Calculated properties

According to r2SCAN meta-GGA, cubic potassium tantalum oxide (+3.6% shear deformation between [110] and [001]) has an elastic strain energy of 5.537 meV atom⁻¹ and a shear stress of 3.881 GPa.

At the optB86b-vdW level, Au3Ag (space group I4/mmm) shows a volume per atom of 17.4 Å³ per atom.

At the DFT (PBEsol) level, Ir2MgGa (space group Fm-3m) shows a density of electronic states g(E) within roughly 0.2 eV on either side of the Fermi level of 0.292 states/eV per atom, a mean Fermi speed of 8.839 10⁵ m/s, a ħω_p (directional average) of 6.880 eV and a product of resistivity and electron mean free path, averaged over directions of 10.66 10⁻¹⁶ Ω m².

According to PBEsol+DMFT, NbAlN2 (space group I41/amd) has a maximum dynamically screened moment of a d shell in the paramagnetic state of 0.109 Bohr magnetons, an instantaneous d-shell moment (maximum over sites) of 1.606 Bohr magnetons and a m*/m_band of 1.122.